DFT results

1. Al2AsSb (Pmn21), on the lattice of Ga2AsSb: PET-OMat-S (machine-learned potential) minimum optical phonon frequency ω_min at the Γ point (imaginary modes negative) 61.35 cm⁻¹
2. Mg4Se3S (Pm-3m), +1.2% shear strain between [001] and [110]: PBEsol total energy per atom referenced to zero strain 0.400 meV per atom, shear stress σs 0.533 GPa
3. Al4Sb2AsP (P-42m): LDA mh* (harmonic average over directions) 0.187 m₀
4. Ge4S3Se (C2/m): SevenNet-l3i5 (machine-learned potential) formation energy from the elements -0.2 eV atom⁻¹
5. Ta2VC3 (Immm), -1.2% biaxial strain in the (001) plane: LDA electronic density of states near the Fermi level (within about 0.2 eV) 0.428 states/eV per atom
6. MgCd2ZnS4 (P3m1), on the lattice of MgCd2ZnSe4: PBEsol (remark: doubtful) one-third of the trace of the high-frequency dielectric tensor 5.764, polarization-averaged long-wavelength refractive index 2.401
7. MnRu2CoGe2 (P3m1): LDA net magnetic moment μ 0.7 μ_B/atom
8. 19H-silicon carbide (P3m1), +3% biaxial strain in the (0001) plane: r2SCAN relative change in the (0001) interplanar spacing -0.478 %
9. BaCaMn2O6 (P4/mmm), +0.5% biaxial strain in the (001) plane: PBE (remark: not the ground state) cell parameter a 5.508 angstrom, unit-cell edge length c 3.823 angstrom, density ρ 5.489 g/cm3, ⟨dNN⟩ 2.086 angstrom, minimum first-shell coordination distance d_min of Ba 2.754 angstrom, largest Ba–ligand distance in the first coordination shell 2.792 angstrom
10. rutile germanium dioxide (P42/mnm): GW (G₀W₀@PBE) computed band-gap energy 4.1 eV [measured: optical gap 5.35 eV (rutile, direct-allowed transition)]
11. zinc-blende cadmium selenide, +2% biaxial strain in the (001) plane: GW (G₀W₀@PBE) computed band-gap energy 1.1 eV [measured: unstrained CdSe (sphalerite, F-43m): band gap 1.7 eV (300 K, direct)]
12. Cu5Co3 (P-6m2): SevenNet-0 (machine-learned potential) V/N 13 Å³ per atom
13. LuNi2 Laves phase (Fd-3m), +0.8% uniaxial strain along [001]: PW91 electronic density of states near the Fermi level (within about 0.2 eV) 0.677 states/eV per atom
14. MgCoO2 (P3m1): rigid-ion Morse (force field) (remark: not the ground state) K0 117 GPa
15. InAlB2As4 (R3m): PET-MAD-S 1.6 (machine-learned potential) Hill-averaged shear modulus GH 46.61 GPa, E_VRH 117.7 GPa, elastic modulus C11 136.1 GPa, elastic modulus C12 38.90 GPa, elastic modulus C13 50.53 GPa, elastic modulus C33 208.4 GPa
16. ZrTa3AlC5 (R3m): MACE-MPA-0 (machine-learned potential) V/N 11 Å³ per atom